Formula; System; Theory; Result
MoS2 (molybdenum disulfide); nanosheet; DFT-PBE; electron affinity 4.17 eV
CoFe2; (010) surface slab, about 8 Å thick ({110} on the underlying cubic axes), with Ru for the outermost Fe; DFT-r2SCAN; net magnetic moment 1.83 μB per atom